Calculated properties

a mean-field microkinetic model on optB88-vdW//rev-vdW-DF2 (worse than guessing on published processes) gives plasma-free ALD of Rh onto Rh(100) from (η5-MeC5H4)Rh(η4-1,3-C6H8) and H2, dosed in that order (doses: 10 Pa for 2 s then 100 Pa for 10 s, with 5 s purges, chd: 1,3-cyclohexadiene) (remark: this model missed its lab check; the model has no sink for the precursor's carbon, so any that stays limits growth; self-limited growth) a net Rh GPC at 100 °C of 0.19 atoms/nm².